Computed values

[PBE0-D3(BJ)//ωB97X-D3(BJ)] product complex of the gas-phase protolysis Ir(acac)3 + HCl → Ir(acac)2Cl + Hacac, singlet; Hacac: acetylacetone (enol), acac: acetylacetonate (remark: not checked against measurements): relative enthalpy at 298 K (vs. separated reactants) = -32.9 kJ/mol
[PBEsol + dilute-defect thermodynamics] Al3V (No. 139), off-stoichiometric, +0.2 at.% Al, Strukturbericht D0_22 (remark: the same calculation in r2SCAN missed its lab check on diffusion in compounds; a lower path may exist): effective diffusion activation energy, interstitial Al, c direction, 300 °C, including formation and migration contributions = 5.56 eV, effective diffusion activation energy, interstitial V, c direction, 300 °C, including formation and migration contributions = 8.13 eV
[r2SCAN] a-InGaZnO4 cooled at a rate of 270 × 10¹² K/s, O atom (bonded to 1 In, 1 Ga and 1 Zn; 3.62 Å from the defect) at an O vacancy (charge 0; the missing O was bonded to 1 In, 1 Ga and 2 Zn; nearest metals Ga at 1.7 Å, In at 1.8 Å, Zn at 2.5 Å, Zn at 2.6 Å and Ga at 3.4 Å) (remark: such values missed their lab check; a learned potential made the glass): ¹⁷O quadrupole coupling C_Q (eQV_zz/h) = -4.58 MHz, quadrupole asymmetry parameter η = 0.86
[optB88-vdW//rev-vdW-DF2] the reaction Mo(C6H6)* → Mo* + C6H6* on Mo(111) (remark: this method puts whole depositions too far uphill): ΔE_rxn (species adsorbed separately) = 0.49 eV
[r2SCAN] amorphous multicomponent oxide with In, Ga and Zn cations in a mole ratio of 2:3:1, O atom (bonded to 1 In, 1 Ga and 2 Zn; 3.56 Å from the defect) at interstitial H (charge +1; as a hydroxyl; nearest metals Ga at 2.4 Å, Zn at 2.8 Å, In at 2.8 Å, In at 3.4 Å and In at 3.5 Å) (remark: such values missed their lab check; a learned potential made the glass): ¹⁷O quadrupole coupling C_Q (eQV_zz/h) = -4.23 MHz, quadrupole asymmetry parameter η = 0.22
[harmonic transition-state theory on RPBE//rev-vdW-DF2] dissociation step *CH2C(O)CHC(C)O → *CH2C(CH)O + *CCO on the (10-11) facet of Ru: log10(k_f/s⁻¹) at 200 °C = 6.0, log10(k_f/s⁻¹) at 300 °C = 7.5, log10(k_f/s⁻¹) at 400 °C = 8.5, log10(k_rev/s⁻¹) at 300 °C, per site at unit coverages = 1.8
[PBE0-D3(BJ)//ωB97X-D3(BJ)] gaseous Sb(NMe2), name: (dimethylamido)antimony (remark: not checked against measurements; a ground state's spin is unsure): VIE = 6.91 eV, IP_ad = 6.85 eV, vertical electron affinity EA_v = 0.90 eV, adiabatic EA = 1.01 eV
[transition-state theory on CCSD(T)//PBE0-D3(BJ)] gas-phase reaction TeMe2 + NH3 → TeMe(NH2) + CH4 (remark: not checked against measurements; the barrier from the reactants' complex may be much higher): log10(k′/s⁻¹), with k′ the pseudo-first-order rate constant at 100 Pa co-reactant and 200 °C = -28.8, log10(k′/s⁻¹), with k′ the pseudo-first-order rate constant at 100 Pa co-reactant and 300 °C = -23.3, log10(k′/s⁻¹), with k′ the pseudo-first-order rate constant at 100 Pa co-reactant and 400 °C = -19.4
[r2SCAN+rVV10] amorphous HfO2 with 6.7 OH per nm², (cyclopentadienyl)tris(dimethylamido)hafnium adsorbed on a full inhibitor layer of bis(dimethylamino)dimethylsilane (bound by SiMe2(NMe2)2 + H* → SiC4H12N* + C2H7N; 1.7 per nm²), less one molecule per cell,, 1.19 nm² cell (remark: not checked against measurements; one patch of a glass that a learned potential made): molecular ΔE_ads (negative for binding) = -1.43 eV
[r2SCAN+rVV10] wurtzite AlN with Lu on 8.33% of the cation sites, (0001) film at +3% biaxial strain, one quasi-random Al44Lu4N48 cell: Q_Bader(Al), mean = 2.49 e, Q_Bader(Lu), mean = 1.96 e, Q_Bader(N), mean = -2.45 e
[ωB97M-V//ωB97X-D3(BJ)] the gas-phase dissociation Si(NEt2)⁺ → Si + NEt2⁺ (rearranged) (remark: not checked against measurements): ΔE of dissociation at 0 K = 3.08 eV
[LAK on r2SCAN geometries] amorphous indium zinc oxide with an atomic In:Zn ratio of 2:1, In atom (bonded to 4 O at 2.03 to 2.18 Å), quenched sample no. 1, free of defects (remark: such values missed their lab check, which had only other elements; a learned potential made the glass): QCC C_Q for In-115 = -281 MHz
[a collision-limit estimate on PBE0-D3(BJ)] gas-phase reaction Pd(PF3)3 → Pd(PF3)2 + PF3 (remark: not checked against measurements): log10(k∞,max/s⁻¹) at 200 °C = 6.5, log10(k∞,max/s⁻¹) at 300 °C = 8.5, log10(k∞,max/s⁻¹) at 400 °C = 9.8
[LDA] magnesium- and hafnium-codoped wurtzite AlN, with 16.7% and 16.7% of cation sites occupied, respectively, (0001) monodomain film, in-plane biaxial strain +2%, a single quasi-random Al32Mg8Hf8N48 configuration (remark: not checked against measurements): piezoelectric constant e33 = 3.43 C/m², piezoelectric constant e31 = -0.72 C/m², piezoelectric constant e15 = -0.18 C/m², effective piezoelectric stress coefficient e31,f of a clamped film = -3.47 C/m²
[r2SCAN+rVV10] clean copper (111) surface, RuO4 adsorbed on a full inhibitor layer of methanesulfonic acid (bound by MeSO3H → CH3SO3* + ½ H2; 5.4 per nm²), less one molecule per cell,, lateral cell area: 1.48 nm² (remark: not checked against measurements; the inhibitors move aside, over an unknown barrier; the reference layer relaxed to a lower form): molecular ΔE_ads (negative for binding) = -2.03 eV
[HSE06] low quartz (SiO2), Si-site vacancy paired with a C-on-Si substitution, charge -3, spin 1/2, about C1 symmetry, nucleus: O with 1 Si at 1.60 Å, with the most spin (remark: HSE06, which gave the structure, may spread the hole too far): oxygen-17 hyperfine interaction tensor eigenvalue closest to zero = 8.64 MHz, ¹⁷O principal hyperfine coupling constant (middle by magnitude) = 10.8 MHz, ¹⁷O A-tensor eigenvalue of largest magnitude = -271 MHz, core contribution to the ¹⁷O Fermi contact term = 78.7 MHz